Calculated properties

Calculations on a Si dangling bond (backed by three Si, a centre of the Pb family) near the interface of N-containing SiO₂ on Si(110) (1.0 Å on the silicon side of interface no. 2) with HSE06 hybrid DFT (remark: one site in one model; this method failed its lab check) yield a +1/0 trap level above the silicon valence band edge of 0.08 eV, a (+1/0) charge transition level below the CBM of Si of 1.05 eV, a (+1/0) charge transition level above the a-SiO₂ VBM of 3.72 eV, an energy from the +1/0 transition level up to the amorphous SiO₂ CBM of 3.75 eV, a 0/-1 trap level above the silicon valence band edge of 0.92 eV and a (0/-1) charge transition level below the CBM of Si of 0.21 eV.
Calculations on an O vacancy near the interface of HfO₂/SiO₂ on the Si(110) substrate (in amorphous SiO₂, 2.5 Å from interface 1 with the upper Si(110) face, site coordinated by 2 Si) with TASK (remark: one site in one model; a metastable level in HSE06; not converged with the cell's size; the same calculation in HSE06 missed its lab check) yield a +2/+1 trap level above the silicon valence band edge of 0.84 eV.